Simulation summary

hybrid DFT (HSE06) run on MgHg2STe2 (Cm) finished: unit-cell parameter a = 14.75 Å, cell length b = 4.478 Å, c = 6.250 Å
N12 run on potassium hexachloromanganate(IV) (Fm3̄m) finished: magnetic moment per atom = 0.3 μB/atom